{"compound": "gas-phase reaction Ge(OH) → Ge + OH", "method": "PBE0-D3(BJ)", "initial-state Ge-O bond length for the ligand that is lost [Å]": 1.783, "total WMBO to the leaving ligand": 1.06, "relaxed force constant of the bond that breaks [N/m]": 363, "Σq_Bader over the atoms of the leaving ligand, reactant state [e]": -0.63, "De (frozen fragment geometries) [kJ mol⁻¹]": 415}
{"compound": "gas-phase reaction GeH3(OiPr) → GeH3 + OiPr", "method": "PBE0-D3(BJ)", "initial-state Ge-O bond length for the ligand that is lost [Å]": 1.775, "total WMBO to the leaving ligand": 0.80, "relaxed force constant of the bond that breaks [N/m]": 380, "Σq_Bader over the atoms of the leaving ligand, reactant state [e]": -0.63, "De (frozen fragment geometries) [kJ mol⁻¹]": 368}
{"compound": "gas-phase reaction Ge(dmae)2 → Ge(dmae) + dmae", "system": "dmae: 2-dimethylaminoethoxo", "method": "PBE0-D3(BJ)", "initial-state Ge-O bond length for the ligand that is lost [Å]": 1.871, "initial-state Ge-N bond length for the ligand that is lost [Å]": 2.396, "total WMBO to the leaving ligand": 1.00, "Σq_Bader over the atoms of the leaving ligand, reactant state [e]": -0.62, "De (frozen fragment geometries) [kJ mol⁻¹]": 421}